First-principles data

formula, space group, case, theory, remark, maximum zone-center phonon frequency (no LO-TO splitting) [cm⁻¹]
InTe, R3m, under biaxial strain of -3% in the (0001) plane, PET-MAD-S 1.6+D3(BJ) (machine-learned potential), without LO-TO splitting, 218